Simulation summary

With rSCAN, we obtain for Pb2Sb2O4BrCl (Amm2, No. 38) (remark: doubtful: it includes the strain energy of another functional's geometry) a PbSbO2Br–PbSbO2Cl mixing energy (Cmcm endmembers as reference) of 2.785 meV per atom.